{"formula": "magnesium triflate (MgC2S2O6F6)", "sg": "R-3", "xc": "r2SCAN+rVV10", "elastic constant (C15) [GPa]": 0.6}